Computed values

Task: estimate the r2SCAN+U result for Ni2Fe3W(PO4)6 [R3].
Answer: electron DOS mass m<sub>de</sub> 13 m0, N<sub>c</sub> at 300 K 1.2e+21 cm⁻³, gap to the next-higher conduction band in the same spin channel 0.00 eV, energy separation to the opposite-spin conduction band minimum 0.21 eV, m<sub>dh</sub>* 17 m0 and valence-band effective DOS at 300 K 1.8e+21 cm⁻³

Q: What does DFT-r2SCAN give for Zr<sub>2</sub>OsPdSb<sub>2</sub> [I-42d, #122]?
A: The effective mass of electrons in the (001) plane is 0.78 m0 and the electron effective mass m<sub>e</sub>* along the c direction is 1.2 m0.

Task: estimate the DFT-r2SCAN result for MgRuGa5 [P4/mmm].
Answer: V<sub>zz</sub> at the Mg nucleus -1.67 ×10²¹ V/m², η<sub>Q</sub>(Mg) 0.00, absolute value of eQV_zz/h at the magnesium nucleus 8.05 MHz, highest-frequency Mg NQR line 2.41 MHz, V<sub>zz</sub> at the Ru nucleus 5.22 ×10²¹ V/m² and η<sub>Q</sub>(Ru) 0.00

Q: What does DFT-r2SCAN give for Ti<sub>3</sub>Zn<sub>2</sub>O [P4<sub>1</sub>32, #213] (remark: metallic, and in good metals electrons carry most of the heat)?
A: The Pugh ratio (K/G) is 1.47, the longitudinal wave velocity is 6.84 km/s, the transverse elastic wave velocity v<sub>t</sub> is 4.09 km/s, the average sound speed v<sub>avg</sub> is 4.52 km/s, the Debye temperature θ<sub>D</sub> is 570 K and the glass limit of κ<sub>lat</sub> is 1.5 W/(m K).